First-principles data

- gaseous CClBr3, name: tribromochloromethane: binary-encounter-Bethe (BEB) theory on Hartree-Fock orbitals with an ωB97M-V threshold (remark: not checked against measurements) peak total electron-impact ionization cross section 15.9 Å², electron energy at the peak of the ionization cross section 66 eV